Calculated properties

Q: What does SevenNet-0 (machine-learned potential) give for Lu2V3O8 (C2/m)?
A: The volume per atom is 12 Å^3/atom.

Task: estimate the HSE06 result for neutral magnesium on the aluminum site (Mg_Al) (12-fold site) in SrMg7Al5 (Cm) (26-atom cell, chemical potentials of the pure elements) (remark: doubtful: it includes the strain energy of another functional's geometry).
Answer: defect formation enthalpy ΔH_f 0.0 eV

Task: estimate the optPBE-vdW result for the (100) face of Hg3STe2 (Imm2) (8.9 Å thick).
Answer: valence band maximum below the vacuum level 5.4 eV

Q: What does vdW-DF3-opt2 give for BaLaSb (I4/mmm)?
A: The volume per atom is 37 Å^3/atom.

Task: estimate the r2SCAN result for a neutral carbon-site vacancy (V_C) (next to 4 Hf and 2 Ti) in HfTi2C3 (I4/mmm) (calculated in a cell of 30 atoms).
Answer: electronic DOS in a window of about ±0.4 eV centered on the Fermi energy 0.169 states/eV per atom

Q: What does rVV10 give for a neutral molybdenum-site vacancy (V_Mo) (next to 3 S and 3 Se) in Mo3ReS4Se4 (Imm2) (calculated in a cell of 24 atoms)?
A: The electronic DOS in a window of about ±0.4 eV centered on the Fermi energy is 0.488 states/eV per atom.

Task: estimate the r2SCAN result for the (010) surface of ScInAlN3 (C2/c) (4.7 Å film).
Answer: surface energy 2.4 J m-2

Q: What does MS1 give for the (110) face of HfV2WN2 (P4mm) (6.5 Å thick)?
A: The vacuum work function is 3.7 eV.

Q: What does PBEsol give for LaRhGa (P-62m)?
A: The electronic DOS in a window of about ±0.2 eV centered on the Fermi energy is 0.841 states/eV per atom.

Task: estimate the HSE12 result for a two-dimensional (2D) nanosheet of BiInSb2Te6.
Answer: theoretical width of the largest electronic gap close to E_F 0.776 eV and theoretical electronic gap between occupied and empty levels 0.776 eV

Q: What does r2SCAN give for neutral silicon on the lithium site (Si_Li) in Li2IrSi3 (P63/mmc) (calculated in a cell of 36 atoms)?
A: The average outward displacement of the defect's nearest neighbors is -0.003 angstrom and the maximum host-atom displacement is 0.295 angstrom.

Q: What does PET-OMat-S (machine-learned potential) give for In4Ga4As3Sb5 (Cm)?
A: The heat of formation is -0.2 eV/atom.

Task: estimate the rVV10 result for a two-dimensional (2D) nanosheet of TiCo2Se3 (P21/m) (2-layer slab).
Answer: electronic DOS in a window of about ±0.2 eV centered on the Fermi energy 0.672 states/eV per atom, spin polarization near the Fermi level -49.23 % and max. atomic spin moment m_s 1.508 μB

Q: What does PBEsol give for the (010) surface of RbKPt2O4 (Amm2) (7.1 Å film)?
A: The vacuum work function is 3.7 eV.

Q: What does PBEsol give for a bismuth substitutional on antimony (Bi_Sb) in Hf4SbAs2P (P-6m2) (site fraction 1/4)?
A: The electronic DOS in a window of about ±0.4 eV centered on the Fermi energy is 0.282 states/eV per atom.

Q: What does HSE06 give for CaNi2SiAs (I4mm) (remark: doubtful: it includes the strain energy of another functional's geometry)?
A: The heat of formation is -0.7 eV/atom.